DFT results

monoclinic NdSBr (P2₁/c), (100) slab / the study of adsorption in HSE06+D4 (starting from PBEsol's structures) / adsorption energy of CO by HSE06+D4 -0.48 eV
monoclinic Hg₂P₃Cl (C2/c), (100) slab / the study of adsorption in HSE06+D4 (starting from r2SCAN+rVV10's structures) / adsorption energy of CO by HSE06+D4 -0.15 eV
tetragonal ThOSe (P4/nmm), (001) slab / the study of adsorption in HSE06+D4 (starting from r2SCAN's structures) / adsorption energy of CO by HSE06+D4 -0.68 eV
orthorhombic NbSBr (Imm2), (110) slab / the study of adsorption in HSE06+D4 (starting from r2SCAN's structures) / adsorption energy of CO by HSE06+D4 -1.02 eV
delafossite CuScO₂ (R-3m), (01-12) slab / the study of adsorption in HSE06+D4 (starting from r2SCAN's structures) / adsorption energy of CO by HSE06+D4 -0.46 eV